Computed values

With r²SCAN molecular dynamics, we obtain for the recoil ejection of Mo from the surface of (110) surface of molybdenum, initially bare, with 21.5 hydrogen atoms added per square nanometer (Mo given 10.13 eV along the outward surface normal, 10 Mo-Mo and 4 Mo-H bonds to the rest of the surface, Δz = 1.17 Å below the highest atom, 0.84 nm² cell, 0 K, single run) an E_kin,⊥ of the Mo atom at 13.22 fs of 8.59 eV, an E_kin,⊥ of the Mo atom at 23.97 fs of 7.85 eV, an E_kin,⊥ of the Mo atom at 37.17 fs of 6.79 eV, an E_kin,⊥ of the Mo atom at 52.57 fs of 5.55 eV, an E_kin,⊥ of the Mo atom at 67.97 fs of 4.20 eV and an E_kin,⊥ of the Mo atom at 85.57 fs of 2.59 eV.